First-principles data

* pristine p(2×2)-reconstructed Ge(100) with buckled dimers, Cl atom (bonded to B; one of 2 alike) of intact adsorbed BCl3, adsorbate coverage of 0.78 per nm²: r2SCAN ΔSCF on r2SCAN+rVV10 geometries (remark: not checked against measurements; partly dissociated, with a bond stretched by over 18%; at best metastable, as a reacted form is lower) ΔBE(Cl 2p3/2) vs. Cl bonded to B in BCl3(g) -2.99 eV, initial-state component of the Cl 2p3/2 binding energy shift with respect to Cl bound to B in gaseous BCl3 -1.10 eV, final-state component ΔE_final of the Cl 2p3/2 shift from Cl bonded to B in BCl3 gas -1.89 eV
* bare GaN(10-10), Cl atom (bonded to Ti, and to Ga of the surface; one of 4 alike) of intact adsorbed TiCl4, coverage 1.01 per nm²: r2SCAN ΔSCF on r2SCAN+rVV10 geometries (remark: not checked against measurements; partly dissociated, with a bond stretched by over 18%) ΔBE(Cl 2p3/2) vs. Cl bonded to Ti in TiCl4(g) -2.19 eV, initial-state component of the Cl 2p3/2 binding energy shift with respect to Cl bound to Ti in gaseous TiCl4 -0.69 eV, final-state component ΔE_final of the Cl 2p3/2 shift from Cl bonded to Ti in TiCl4 gas -1.50 eV